First-principles data

PET-OMat-S (machine-learned potential) run on CoIn2Ni2 (I4mm, No. 107) finished: stiffness matrix element C44 = 67.47 GPa, ν_VRH = 0.366
PBE0 run on CaC2 (I4/mmm, No. 139), (110) biaxial strain, ε = -2.4% finished: calculated direct band gap = 4.208 eV
PET-MAD-S 1.6 (machine-learned potential) run on Au8Ag3 (C2/m) (remark: without LO-TO splitting) finished: highest optical phonon frequency at Γ = 139 cm-1
AM05 run on Tl3WO3F3 (R3, No. 146), pressurized to 8 GPa finished: calculated direct band gap = 3.066 eV
SCAN run on BaPbSc4O8 (F-43m) finished: calculated direct band gap = 3.321 eV
HSE06 run on Ga2SiO5 (Pnma, No. 62), pressurized to 3 GPa finished: calculated band gap = 5.55 eV
r2SCAN run on HfMn2As2 (I4/mmm, No. 139), (110) biaxial strain, ε = -0.5% finished: DOS near E_F (about ±0.2 eV) = 0.726 states/eV per atom, strain energy per atom = 0.471 meV per atom, average in-plane stress (tensile positive) = -1.178 GPa
Stillinger-Weber (force field) run on ordered CdSe0.5Te0.5 (P3m1, No. 156), [0001], [11-20] shear strain component = +3% finished: strain energy per atom = 1.945 meV per atom, σ_shear = 0.671 GPa
r2SCAN+rVV10 run on alpha-Ti3C2Si, pressurized to 1.5 GPa finished: DOS near E_F (about ±0.4 eV) = 0.297 states/eV per atom
rev-vdW-DF2 run on AuPS2 (Pm, No. 6) finished: bulk elastic modulus = 30 GPa
r2SCAN run on RuZn7 (Fm-3m, No. 225), uniaxial strain ∥ [001]: -2% finished: DOS near E_F (about ±0.2 eV) = 0.463 states/eV per atom, uniaxial tensile stress (negative in compression) = -1.676 GPa
r2SCAN run on Ca2MoSeO8 (I-4, No. 82), [110], [001] shear strain component = +3.6% finished: strain energy per atom = 2.075 meV per atom, σ_shear = 1.432 GPa